formula; symmetry; case; functional; result
Al4CoRhPt2; Cmmm; -; PBEsol; softest optical mode frequency at q = 0 (negative if unstable) 72.42 1/cm
Au2Rh7; P-31m; -; SevenNet-l3i5 (machine-learned potential); softest optical mode frequency at q = 0 (negative if unstable) 43.20 1/cm
Sn2InCo4Sb; I4/mmm; -; PBEsol; softest optical mode frequency at q = 0 (negative if unstable) -123.5 1/cm
ScLa2Te; Cmme; -; PBEsol; softest optical mode frequency at q = 0 (negative if unstable) -89.60 1/cm
ZnPt5Co4; P4/mmm; -; PET-OMat-S (machine-learned potential); softest optical mode frequency at q = 0 (negative if unstable) 39.98 1/cm
Pt4Cd3Al; I4/mmm; -; SevenNet-0 (machine-learned potential); softest optical mode frequency at q = 0 (negative if unstable) 47.01 1/cm
Ag2PtTi; P21/m; -; PBEsol; softest optical mode frequency at q = 0 (negative if unstable) 69.49 1/cm
GaTaHfC; P-3m1; -; PET-MAD-S 1.6 (machine-learned potential); softest optical mode frequency at q = 0 (negative if unstable) 59.40 1/cm
Sr3TiSnO7; I4mm; -; PBEsol; "softest optical mode frequency at q = 0 (negative if unstable) -96.56 1/cm; mean high-frequency relative permittivity 4.666; directionally averaged long-wavelength refractive index 2.160; birefringence (ne − no) -0.028"
Y2Co5As2; P4/mmm; -; PET-OMat-S (machine-learned potential); softest optical mode frequency at q = 0 (negative if unstable) 84.76 1/cm
C3H12GaN; R3m; at 8 GPa; HSE06+D3; softest optical mode frequency at q = 0 (negative if unstable) -274.4 1/cm
WVGe; P4/nmm; -; PET-OMat-S (machine-learned potential); softest optical mode frequency at q = 0 (negative if unstable) 97.90 1/cm